{"compound": "Mg2PdK2Cl8", "space_group": "C2/m", "method": "r²SCAN", "cell volume per atom [A^3/atom]": 24.9}